[B3LYP-D4/C-PCM] second intermediate in the aqueous cleavage of the Si-Si bond of SiF3-SiH(SiH3)2 (a cluster model of silicon) by water, 3 further explicit waters, in pure water, associative path; at this point: adduct: interatomic distance r(Si-Si) for the bond to the departing group = 2.377 Å
[B3LYP-D4/C-PCM] second transition state in the aqueous oxidation of the Si-Si bond of SiF3-SiH2BH3⁻ (a cluster model of boron-doped silicon) by HO2⁻, 3 further explicit waters, etchant at 1 mol/L, multistep oxidation; at this point: Si-O forms, Si-Si breaks, O-O breaks and H transfer (remark: continuum solvation is poor at so high a charge): interatomic distance r(Si-Si) for the bond to the departing group = 2.445 Å, imaginary frequency (absolute value) = 471 cm⁻¹
[B3LYP-D4/C-PCM] earliest first-order saddle point in the aqueous hydrolysis of the Si-Si linkage of SiF3-Si(OH)3, a cluster representing silicon, 3 further explicit waters, in pure water, associative path; at this point: Si-O forms and 2 H transfers: interatomic distance r(Si-Si) for the bond to the departing group = 2.362 Å, imaginary frequency (absolute value) = 455 cm⁻¹, forming Si–O bond distance = 1.780 Å, entering group–reaction centre–leaving group angle = 89 degrees
[B3LYP-D4/C-PCM] first intermediate of the wet-etch step in which aqueous F⁻ breaks the Si-Si bond of SiH(SiH3)2-SiH3 (cluster model of silicon), 3 further explicit waters, etchant at 1 mol/L, associative path; at this point: adduct: interatomic distance r(Si-Si) for the bond to the departing group = 2.342 Å, new-bond length d(Si–F) = 1.885 Å, bond angle between the newly attached and departing groups = 93 degrees
[ωB97X-D3(BJ)] gas-phase silylation reaction SiBr4 + SiHCl3 → SiBr3SiCl3 + HBr: Si-Si distance (new bond in the first product) = 2.30 Å, Si-Si Mayer bond order (new bond in the first product) = 0.90, q(Si) at the reaction center of product 1 (Hirshfeld) = 0.18 e, length of the newly formed H–Br bond in the second product = 1.42 Å, second-product Mayer bond order for the newly created H–Br bond = 0.99
[B3LYP-D4/C-PCM] third transition state in the aqueous cleavage of the Si-Si bond of SiH2-SiH2 in the ring SiH2(SiH2)5 (a cluster model of amorphous silicon) by HF2⁻, 3 further explicit waters, etchant at 1 mol/L, associative path; at this point: 2 H transfers: interatomic distance r(Si-Si) for the bond to the departing group = 3.501 Å, imaginary frequency (absolute value) = 975 cm⁻¹
[B3LYP-D4/C-PCM] third transition state in the aqueous oxidation of the Si-Si bond of SiF3-SiH3 (a cluster model of silicon) by H2O2 with F⁻, 3 further explicit waters, etchant at 1 mol/L, its parts already together, multistep oxidation; at this point: Si-O forms, Si-Si breaks, O-O breaks and H transfer: interatomic distance r(Si-Si) for the bond to the departing group = 2.451 Å, imaginary frequency (absolute value) = 454 cm⁻¹
[B3LYP-D4/C-PCM] the third transition state in the aqueous cleavage of the Si-Si bond of SiH-Si at a corner of a ten-atom cage cut from silicon and capped with H, as on a (111) face (a cluster model of silicon) by NH2O⁻, 3 further explicit waters, etchant at 1 mol/L, associative path; at this point: H transfer: interatomic distance r(Si-Si) for the bond to the departing group = 4.221 Å, imaginary frequency (absolute value) = 1638 cm⁻¹